Within PBE0-D3(BJ), the gas-phase reaction CH3CH2N(CH3)CH3 → CH3CH2NCH3 + CH3 (remark: not checked against measurements) is found to have a reaction enthalpy ΔrH at T = 298 K of 311.1 kJ mol⁻¹ and a reaction entropy ΔS at T = 298 K and p = 1 bar of 176 J/(mol K).
the gas-phase abstraction Rh(EtCp)(cod) + OH → Rh(cyclo[CH2CH2CHCHCH2CHCHCH])(EtCp) + H2O (cod: 1,5-cyclooctadiene) was studied in ωB97M-V//ωB97X-D3(BJ) (remark: this method missed its lab check on transition metals' reaction enthalpies), where its enthalpy change of the reaction at 298 K equals -120.4 kJ mol⁻¹, its free enthalpy of reaction ΔrG at 100 °C and 1 bar equals -127.4 kJ mol⁻¹, its free enthalpy of reaction ΔrG at 200 °C and 1 bar equals -129.4 kJ mol⁻¹, its free enthalpy of reaction ΔrG at 300 °C and 1 bar equals -131.5 kJ mol⁻¹ and its free enthalpy of reaction ΔrG at 400 °C and 1 bar equals -133.6 kJ mol⁻¹.
the gas-phase oxidative addition Rh(EtCp)(CO) + H2O → RhH(EtCp)(OH)(CO) was studied in PW6B95-D3(BJ)//ωB97X-D3(BJ) (remark: the same calculation in ωB97M-V missed its lab check on transition metals' reaction enthalpies), where its enthalpy change of the reaction at 298 K equals -41.9 kJ mol⁻¹.
the gas-phase ligand exchange Ga(C2H5)(CH3)2 + Zn(C2H5)2 → Ga(C2H5)2(CH3) + Zn(C2H5)(CH3) was studied in PBE0-D3(BJ)//ωB97X-D3(BJ) (remark: not checked against measurements), where its enthalpy change of the reaction at 298 K equals -5.5 kJ mol⁻¹.
the gas-phase protolysis Ti(CH3)Cl3 + HCOOH → Ti(HCOO)(CH3)Cl2 + HCl was studied in PBE0-D3(BJ)//ωB97X-D3(BJ) (remark: the same calculation in ωB97M-V missed its lab check on transition metals' reaction enthalpies), where its enthalpy change of the reaction at 298 K equals 22.0 kJ mol⁻¹.
Within ωB97M-V//ωB97X-D3(BJ), the gas-phase abstraction reaction of F atoms with Al(C2H5)3 to give Al(CH3CH)(C2H5)2 and HF is found to have an enthalpy change of the reaction at 298 K of -174.7 kJ mol⁻¹, a free enthalpy of reaction ΔrG at 100 °C and 1 bar of -184.2 kJ mol⁻¹, a free enthalpy of reaction ΔrG at 200 °C and 1 bar of -187.0 kJ mol⁻¹, a free enthalpy of reaction ΔrG at 300 °C and 1 bar of -189.9 kJ mol⁻¹ and a free enthalpy of reaction ΔrG at 400 °C and 1 bar of -192.7 kJ mol⁻¹.
the gas-phase abstraction MoH2(EtCp)2 + O → MoH(EtCp)2 + OH was studied in PBE0-D3(BJ)//ωB97X-D3(BJ) (remark: the same calculation in ωB97M-V missed its lab check on transition metals' reaction enthalpies), where its enthalpy change of the reaction at 298 K equals -152.1 kJ mol⁻¹.
the gas-phase reaction of ScBr3 with CH3CH(CH3)OH to form Sc(CH3CH(CH3)O)Br2 by proton transfer and HBr elimination was studied in PW6B95-D3(BJ)//ωB97X-D3(BJ) (remark: the same calculation in ωB97M-V missed its lab check on transition metals' reaction enthalpies), where its enthalpy change of the reaction at 298 K equals 6.7 kJ mol⁻¹.
Within r²SCAN-D4//ωB97X-D3(BJ), the gas-phase protolysis ScCl3 + CH3C(O)OH → Sc(CH3C(O)O)Cl2 + HCl (remark: the same calculation in ωB97M-V missed its lab check on transition metals' reaction enthalpies) is found to have an enthalpy change of the reaction at 298 K of -70.2 kJ mol⁻¹.
Within CCSD(T)//ωB97X-D3(BJ), the homogeneous gas-phase protolytic reaction between WCl3F2 and HF producing WCl2F3 and HCl (remark: the same calculation in ωB97M-V missed its lab check on transition metals' reaction enthalpies; strong spin-orbit coupling is left out) is found to have an enthalpy change of the reaction at 298 K of -2.6 kJ mol⁻¹.
Within ωB97M-V//ωB97X-D3(BJ), the gas-phase oxidative addition Ir(acac)(cod) + SiH2Cl2 → Ir(SiH2Cl)(acac)(cod)Cl (acac: acetylacetonate, cod: 1,5-cyclooctadiene) (remark: this method missed its lab check on transition metals' reaction enthalpies) is found to have an enthalpy change of the reaction at 298 K of -26.3 kJ mol⁻¹, a free enthalpy of reaction ΔrG at 100 °C and 1 bar of 45.5 kJ mol⁻¹, a free enthalpy of reaction ΔrG at 200 °C and 1 bar of 64.9 kJ mol⁻¹, a free enthalpy of reaction ΔrG at 300 °C and 1 bar of 84.2 kJ mol⁻¹ and a free enthalpy of reaction ΔrG at 400 °C and 1 bar of 103.4 kJ mol⁻¹.
the homogeneous gas reaction WOF4 + BCl3 → W(BCl2O)ClF4 (addition route) was studied in r²SCAN-D4//ωB97X-D3(BJ) (remark: not checked against measurements), where its enthalpy change of the reaction at 298 K equals -67.4 kJ mol⁻¹.
the reaction of MoBr4 with SiH2Cl2 to form Mo(SiHCl2)Br3 and HBr in the gas phase was studied in r²SCAN-D4//ωB97X-D3(BJ) (remark: not checked against measurements), where its enthalpy change of the reaction at 298 K equals 91.6 kJ mol⁻¹.
the gas-phase ligand exchange SiH2I2 + Al(N(CH3)2)3 → SiH2IN(CH3)2 + Al(N(CH3)2)2I was studied in r²SCAN-D4//ωB97X-D3(BJ) (remark: not checked against measurements), where its enthalpy change of the reaction at 298 K equals -62.6 kJ mol⁻¹.
the gas-phase abstraction Nb((CH3)3CN)(N(CH3)2)3 + OH → Nb((CH3)3CN)(CH3NCH2)(N(CH3)2)2 + H2O was studied in ωB97M-V//ωB97X-D3(BJ) (remark: this method missed its lab check on transition metals' reaction enthalpies), where its enthalpy change of the reaction at 298 K equals -120.2 kJ mol⁻¹, its free enthalpy of reaction ΔrG at 100 °C and 1 bar equals -131.4 kJ mol⁻¹, its free enthalpy of reaction ΔrG at 200 °C and 1 bar equals -134.2 kJ mol⁻¹, its free enthalpy of reaction ΔrG at 300 °C and 1 bar equals -137.0 kJ mol⁻¹ and its free enthalpy of reaction ΔrG at 400 °C and 1 bar equals -139.8 kJ mol⁻¹.
Within PBE0-D3(BJ)//ωB97X-D3(BJ), the gas-phase ligand exchange Cu(P(CH3)3)(acac) + SiH2Cl2 → Cu(P(CH3)3)Cl + SiH2ClOC(CH3)(CHC(CH3)(O)) (acac: acetylacetonate) (remark: not checked against measurements) is found to have an enthalpy change of the reaction at 298 K of -31.8 kJ mol⁻¹.
the metathesis reaction SiH2ClCH3 + SiH4 → SiH3Cl + SiH3CH3 in the gas phase was studied in ωB97M-V//ωB97X-D3(BJ) (remark: not checked against measurements), where its enthalpy change of the reaction at 298 K equals 11.8 kJ mol⁻¹, its free enthalpy of reaction ΔrG at 100 °C and 1 bar equals 10.4 kJ mol⁻¹, its free enthalpy of reaction ΔrG at 200 °C and 1 bar equals 10.0 kJ mol⁻¹, its free enthalpy of reaction ΔrG at 300 °C and 1 bar equals 9.7 kJ mol⁻¹ and its free enthalpy of reaction ΔrG at 400 °C and 1 bar equals 9.3 kJ mol⁻¹.
Within PW6B95-D3(BJ)//ωB97X-D3(BJ), the gas-phase protolysis Sc(Me-amd)3 + H2O2 → Sc(Me-amd)2(OOH) + HMe-amd (HMe-amd: N,N'-dimethylacetamidine, Me-amd: N,N'-dimethylacetamidinate) (remark: the same calculation in ωB97M-V missed its lab check on transition metals' reaction enthalpies) is found to have an enthalpy change of the reaction at 298 K of -17.1 kJ mol⁻¹.
the homogeneous gas-phase protolytic reaction between Sn(CH3)(OH)3 and H2O producing Sn(OH)4 and CH4 was studied in PBE0-D3(BJ)//ωB97X-D3(BJ), where its enthalpy change of the reaction at 298 K equals -22.6 kJ mol⁻¹.
Within PBE0-D3(BJ)//ωB97X-D3(BJ), the gas-phase reaction of Ga(CH3)3 with (CH3)3CNH2 to form Ga((CH3)3CNH)(CH3)2 by proton transfer and CH4 elimination is found to have an enthalpy change of the reaction at 298 K of -62.4 kJ mol⁻¹.
Within r²SCAN-D4//ωB97X-D3(BJ), the gas-phase protolysis Ni(tmeda)Cl2 + HN(CH3)2 → Ni(N(CH3)2)(tmeda)Cl + HCl (tmeda: tetramethylethylenediamine) (remark: the same calculation in ωB97M-V missed its lab check on transition metals' reaction enthalpies) is found to have an enthalpy change of the reaction at 298 K of 138.5 kJ mol⁻¹.
Within PW6B95-D3(BJ)//ωB97X-D3(BJ), the gas-phase abstraction SiH3N(CH3)2 + CF3 → SiH3N(CH2)(CH3) + CHF3 is found to have an enthalpy change of the reaction at 298 K of -59.2 kJ mol⁻¹.
Within r²SCAN-D4//ωB97X-D3(BJ), the gas-phase reaction of SnCl2 with HN(CH3)2 giving Sn(N(CH3)2)Cl and HCl is found to have an enthalpy change of the reaction at 298 K of 68.9 kJ mol⁻¹.
the homogeneous gas-phase protolytic reaction between BBr2I and HI producing BBrI2 and HBr was studied in PW6B95-D3(BJ)//ωB97X-D3(BJ), where its enthalpy change of the reaction at 298 K equals 14.0 kJ mol⁻¹.